{"formula": "perovskite BaTiO3 with 2 Ba replaced by La and 2 Ti by Sc in a supercell of 8 formula units", "case": "SG Cm, 1 SQS, stress = 0, pseudocubic a ≤ b ≤ c", "xc": "PBEsol on r²SCAN+rVV10 geometries", "remark": "not checked against measurements", "mean Born effective charge Z*_aa of Ti [e]": 5.99, "mean Ti BEC along b [e]": 5.99, "average Born effective charge of Ti along the c axis [e]": 5.99, "mean Born effective charge Z*_aa of Sc [e]": 4.80, "mean Sc BEC along b [e]": 4.80, "average Born effective charge of Sc along the c axis [e]": 4.45}
{"formula": "SiH3 adsorbed on Ni-terminated δ-Ni2Si(100) (axes b < a < c) precovered with 22.9 Ni per nm²", "case": "1.05 nm² surface supercell", "xc": "rev-vdW-DF2", "remark": "this method missed its lab check on clean surfaces", "E_form using SiH4 gas and H2 gas as references [eV]": -2.28, "E_ads − E_ads(clean surface), positive if weaker [eV]": -0.40}
{"formula": "gaseous ScCl2(OSiMe3)", "case": "name: dichloro(trimethylsiloxo)scandium", "xc": "G0W0@ωB97X-D3(BJ)//ωB97X-D3(BJ)", "remark": "not checked against measurements", "ionisation energy of occupied level 7, counted from the highest, degenerate levels grouped [eV]": 13.4, "ionisation energy of occupied level 8, counted from the highest, degenerate levels grouped [eV]": 13.8, "ionisation energy of occupied level 9, counted from the highest, degenerate levels grouped [eV]": 14.2, "ionisation energy of occupied level 10, counted from the highest, degenerate levels grouped [eV]": 14.8, "ionisation energy of occupied level 11, counted from the highest, degenerate levels grouped [eV]": 16.6, "ionisation energy of occupied level 12, counted from the highest, degenerate levels grouped [eV]": 22.4}
{"formula": "clean m-HfO2(-111)", "case": "O atom (bonded to O and 2 Hf of the surface) of adsorbed atomic O, adsorption density 0.76 nm⁻²", "xc": "r²SCAN on r²SCAN+rVV10 geometries", "remark": "less sure, as electrons probably drifted into a level that the hole pulls down", "Bader charge on core-ionised O, counting the hole's positive charge [e]": -0.36, "gain in QTAIM electron population of the adsorbate due to the core hole (exaggerates the charge transfer)": 0.73}
{"formula": "RuTi", "sg": "Pm-3m", "case": "beryllium diffusion by exchange with a vacancy, occupying the Ti lattice site, associated with a missing Ti atom", "xc": "optB86b-vdW on r²SCAN geometries", "remark": "not checked against measurements; an upper bound; activation energies built on it missed their lab check", "migration barrier in all three dimensions [eV]": 2.68, "highest saddle-point energy for solute jumps, relative to the most stable solute–vacancy pair [eV]": 1.31}
{"formula": "a Ga dangling bond (backed by three N) with added S near the interface of SiO2 on the polar faces of GaN", "case": "0.7 Å into the GaN from interface 1, the Ga face, (0001), of GaN against SiO2", "xc": "HISS", "remark": "one site in one model; a metastable level in HSE06; a lower structure may be missing; the passivant also bonds to other atoms; includes a wider rearrangement of the stack; its depth differs with its charge; the same calculation in HSE06 missed its lab check", "ε(+3/+2) − E_VBM, GaN [eV]": 0.06}
{"formula": "aluminium nitride", "case": "boron–scandium complex (B_Al–Sc_Al), charge +1, spin 1/2, about Cs symmetry, nucleus: N with 1 B at 1.48 Å, 2 Al at 1.93 Å and 1 Sc at 2.12 Å, 3.25 Å from the atom with the most spin", "xc": "DD-PBE0 on HSE06 geometries", "¹⁴N isotropic hyperfine coupling constant [MHz]": 1.42, "¹⁴N anisotropic hyperfine constant b (A∥ = a + 2b) [MHz]": 1.32, "¹⁴N quadrupole coupling constant e²qQ/h [MHz]": 1.06, "net unpaired spin inside the atomic Voronoi polyhedron [electrons]": 0.022}
{"formula": "monoclinic ZrO2", "sg": "P21/c", "case": "Nb on Zr's site next to Y on Zr's site, in its lowest form at each charge", "xc": "HSE", "remark": "the supercell may bias an open shell's anisotropy; not checked against measurements", "lowest principal elastic dipole moment at charge +1 and E_F = E_v (positive sign: defect expands the lattice) [eV]": 2.3, "elastic dipole tensor, middle principal component, q = +1, E_F at VBM, positive if the defect expands the lattice [eV]": 4.4, "highest principal component of the elastic dipole tensor, P_max (charge state +1, Fermi level at the valence band maximum, positive for expansion of the host) [eV]": 5.0}
{"formula": "Ru(EtCp)2 adsorbed on chlorinated rutile TiO2(110), with 2.6 terminal Cl and 2.6 bridging Cl per nm²", "case": "coverage 0.87 per nm², intact", "xc": "rev-vdW-DF2//r²SCAN+rVV10", "remark": "not checked against measurements; its spin isn't that in which it was relaxed; the gap nearly closes, so it's sensitive to the cell and method; depends on the slab's thickness", "electronic adsorption energy ΔE_ads, exothermic negative [eV]": -1.03}
{"formula": "polar Pca2₁ phase of Hf0.5Zr0.5O2 with 6.25 cat.% Sc and H on 3.12% of anion sites", "case": "mechanically free, single Hf15Zr15Sc2O62H2 SQS, monodomain, long axis as 1, polarization as 3, sign of P taken from the fluorite reference", "xc": "r²SCAN+rVV10", "remark": "not checked against measurements", "C44 [GPa]": 88, "C55 [GPa]": 91, "C66 [GPa]": 127}
{"formula": "reaction of TiBr3I with HI to form TiBr2I2 and HBr in the gas phase", "xc": "ωB97M-V//ωB97X-D3(BJ)", "Eckart tunneling coefficient of the highest-lying transition state at 100 °C": 1.2, "Eckart tunneling coefficient of the highest-lying transition state at 200 °C": 1.1, "Eckart tunneling coefficient of the highest-lying transition state at 300 °C": 1.1, "Eckart tunneling coefficient of the highest-lying transition state at 400 °C": 1.1}
{"formula": "a-In-Zn-O (cation ratio In:Zn = 1:5)", "case": "In atom (bonded to 5 O; 3.64 Å from the defect) at an O vacancy (charge 0; the missing O was bonded to 1 In and 3 Zn; nearest metals Zn at 1.7 Å, Zn at 1.7 Å, Zn at 1.7 Å, In at 2.5 Å and In at 3.4 Å)", "xc": "r²SCAN", "remark": "such values missed their lab check, which had only other elements; a learned potential made the glass", "QCC C_Q for In-115 [MHz]": -293, "electric-field-gradient (EFG) asymmetry η": 0.19}